| crystal | symmetry | system | functional | formation energy E_f [eV] |
|---|---|---|---|---|
| NaRuO4 | I41/a | neutral O vacancy, O-rich | r²SCAN | 0.91 |
| monoclinic vanadium(II) phosphate (V3(PO4)2) | #14 | neutral vanadium-site vacancy (v_V), V-rich | r²SCAN+U | 1.82 |
| monoclinic Cu3TiO4 | #12 | neutral O-site vacancy (VO), O-rich | r²SCAN | 3.31 |
| trigonal Li10Ca2Te3Se4 | #164 | neutral Se-site vacancy (VSe), Se-rich | r²SCAN+rVV10 | 5.05 |
| orthorhombic CdBeSe2 | #33 | neutral Cd-site vacancy (VCd), Cd-rich | r²SCAN | 3.79 |
| monoclinic Ca9Ge2S8 | #8 | neutral S-site vacancy (VS), S-rich | r²SCAN | 3.85 |
| cubic Y2Mn2O7 | #227 | neutral O-site vacancy (VO), O-rich | r²SCAN | 3.22 |
| AgIn3TeSe4 | P1 | neutral Ag vacancy, Ag-rich | r²SCAN+rVV10 | 1.04 |
| ZnSc2Se4 | P63mc | neutral Se vacancy, Se-rich | r²SCAN+rVV10 | 3.44 |
| Ag2HgGeTeS3 | Cm | neutral Te vacancy, Te-rich | r²SCAN+rVV10 | 1.44 |
| monoclinic Cs2ThCl4F2 | #12 | neutral Th-site vacancy (VTh), Th-rich | r²SCAN+rVV10 | 14.91 |
| Ba2DySbO6 | Fm-3m | neutral O vacancy, O-rich | r²SCAN | 4.81 |
| tetragonal vanadium(V) oxide (V2O5) | #85 | neutral O-site vacancy (v_O), O-rich | r²SCAN+U | 2.08 |
| rhombohedral Fe35Ga2Al7Si26 | #148 | neutral Fe-site vacancy (VFe), Fe-rich | r²SCAN | 0.89 |
| trigonal Fe2AlN3 | #156 | neutral N-site vacancy (VN), N-rich | r²SCAN+rVV10 | 2.31 |
| BeAl2SiN4 | Pmn21 | neutral N vacancy, N-rich | r²SCAN | 6.04 |
| orthorhombic BiSc6Se4 | #63 | neutral Se-site vacancy (VSe), Se-rich | r²SCAN | 4.05 |
| tetragonal MnTaN | #129 | neutral N-site vacancy (VN), N-rich | r²SCAN | 2.37 |
| orthorhombic Ba2PdO3 | #71 | neutral Ba-site vacancy (VBa), Ba-rich | r²SCAN+rVV10 | 6.83 |
| CuNi14CoTh16N32 | I4/m | neutral N vacancy, N-rich | r²SCAN | 0.40 |
| cubic BaFeO3 | - | neutral O-site vacancy (VO), O-rich | r²SCAN+U | 0.23 |
| rhombohedral NiCu5Al4 | #166 | neutral Cu-site vacancy (VCu), Cu-rich | r²SCAN | 0.32 |
| rhombohedral thallium indium diselenide (TlInSe2) | #166 | neutral In-site vacancy (VIn), In-rich | r²SCAN | 3.14 |
| tetragonal Mg5Tl2In12Si5As4P20 | #121 | neutral Mg-site vacancy (VMg), Mg-rich | r²SCAN | 3.99 |